Computed values

Task: estimate the r²SCAN result for the Al4CoFe3 (104) surface (P4/mmm, no. 123) (Al4CoFe3 termination above Al4CoFe3).
Answer: workfunction 4.6 eV

Q: What does r²SCAN give for the Ir2RhNb (001) surface (P4/mmm, no. 123) (2 Ir termination above NbRh)?
A: The workfunction is 5.0 eV.

Q: What does r²SCAN give for the IrGaO4 (100) surface (I4_1md, no. 109) (O termination above GaIrO2)?
A: The workfunction is 6.3 eV.

Q: What does r²SCAN give for the Sn2Pt2VSc (011) surface (Pmn2_1, no. 31) (ScPt0.5 (out of ScPtSn) termination above Sn)?
A: The workfunction is 3.2 eV.

Task: estimate the r²SCAN result for the Co4HfSc3 (011) surface (Pmmm, no. 47) (ScCo termination above HfCo).
Answer: workfunction 3.6 eV

Task: estimate the r²SCAN result for the (10-10) surface of NiAs-type AlP (P63/mmc) (ending in P over 2 Al).
Answer: workfunction 5.9 eV

Q: What does r²SCAN give for the Sc5S7 (010) surface (C2/m, no. 12) (Sc5S7 termination above Sc5S7)?
A: The workfunction is 4.0 eV.

Q: What does r²SCAN give for the W3V (100) surface (Fm-3m, no. 225) (a half-occupied layer of VW termination above 2 W)?
A: The workfunction is 3.7 eV.

Task: estimate the r²SCAN result for the Al2Au2Sr (001) surface (P4/nmm, no. 129) (a half-occupied layer of Sr termination above Au).
Answer: workfunction 2.3 eV

Q: What does r²SCAN give for the Ga5CoTm (001) surface (P4/mmm, no. 123) (2 Ga termination above Co)?
A: The workfunction is 4.2 eV.

Q: What does r²SCAN give for the (10-11) surface of BaPd3Cu2 (P6/mmm) (ending in half a plane of Cu over BaPd2)?
A: The workfunction is 3.4 eV.

Q: What does r²SCAN give for the Zr6CON (101) surface (P4_2nm, no. 102) (Zr termination above O, Zr, Zr and C)?
A: The workfunction is 3.1 eV.